Computed values

Calculations on orthorhombic Mn6FeCuGe (Pmn21, no. 31) with DFT (r2SCAN) yield a mean atomic volume of 13.8 Å³/atom. With DFT (r2SCAN), we obtain for Nb2SCl3 (C2/m) a ρ of 3.95 g/cc and an energy of cohesion of 4.67 eV/atom. With r2SCAN+rVV10, we obtain for orthorhombic KAg2VS4 (Pma2, no. 28) a formation energy ΔEcp relative to the most competing phases of 35 meV/atom. Calculations on hexagonal thallium(I) orthoborate (P63/m, no. 176) with DFT (r2SCAN) yield a magnetization M of 0.00 μ_B/atom. When CoPS (pyrite-type derivative) is measured, the density is 5.08 g/cm³ (298 K, tetragonal, X-ray density). With DFT (r2SCAN), we obtain for CoPS (P213) a ρ of 5.13 g/cc, a formation energy ΔEcp relative to the most competing phases of 16 meV/atom and an energy of cohesion of 4.28 eV/atom. With r2SCAN+rVV10, we obtain for KLi2CuCl4 (I-42m) a mean atomic volume of 21.5 Å³/atom. Calculations on rhombohedral LiEuF3 (R-3c, no. 167) with r2SCAN+U, with Eu²⁺ and U = 5 eV yield a lowest empty 4f level in r2SCAN+U of 14.8 eV and an energy position of the topmost occupied 4f state from r²SCAN+U of 3.9 eV. Calculations on orthorhombic NbVNi2B2 (Pmn21, no. 31) with DFT (r2SCAN) yield a bulk modulus of 273 GPa. With vdW-DF3-opt2, we obtain for orthorhombic K2NaAlP2 (Ibam, no. 72) a mean atomic volume of 24.6 Å³/atom. Calculations on spinel tin(IV) nitride with AFQMC on cohesion (against r2SCAN) yield an AFQMC correction to the cohesive energy of 0.13 eV/atom. With G₀W₀@r2SCAN, we obtain for KLi6AsSe2 (R-3m) (start: r²SCAN) a minimum direct band gap Eg (G0W0 on r2SCAN) of 3.33 eV and a ΔEg (direct minus fundamental, G0W0 from r²SCAN) of 0.04 eV. With DFT (r2SCAN), we obtain for orthorhombic zinc chromate (Cmcm, no. 63) a magnetization M of 0.00 μ_B/atom. With hybrid DFT (HSE06), we obtain for rhombohedral Th3C2S2 (R-3m, no. 166) a calculated band gap Eg of 0.46 eV. With PBE+U, we obtain for orthorhombic Co2CrBr6 (Pnnm, no. 58) a ρ of 4.36 g/cc. Calculations on (HPOF2)(PF3) (P21/m) with r2SCAN+D4 yield an enthalpy of formation of -2.21 eV/atom. With DFT-PBE, we obtain for schiavinatoite (NbBO4) a shear modulus of elasticity of 144 GPa and a Young's modulus E of 363 GPa. Calculations on Ti5InC4 (R-3m) with DFT (r2SCAN) yield a bulk modulus of 187 GPa. Calculations on irarsite (IrAsS) (P213) with hybrid DFT (HSE06) yield a calculated direct band gap of 2.91 eV. With hybrid DFT (HSE06), we obtain for Pb2O3 (P63) a calculated direct band gap of 2.30 eV. With hybrid DFT (HSE06), we obtain for Cs2CoTlH6 (Fm-3m) a calculated band gap Eg of 2.98 eV. With r2SCAN+rVV10, we obtain for cubic Ti3Ni3Sb4 (I-43d, no. 220) a mean atomic volume of 17.3 Å³/atom. With DFT (r2SCAN), we obtain for hexagonal Mn3SbTe2 (P63/mmc, no. 194) a ρ of 6.31 g/cc, an energy of cohesion of 3.19 eV/atom and an electronic density of states at the Fermi level N(EF) of 0.27 per eV per atom. With DFT (r2SCAN), we obtain for orthorhombic Li2MnOSe (Pmma, no. 51) an enthalpy of formation of -1.62 eV/atom. With hybrid DFT (HSE06), we obtain for SiB4S4 (I-4) a calculated direct band gap of 3.42 eV.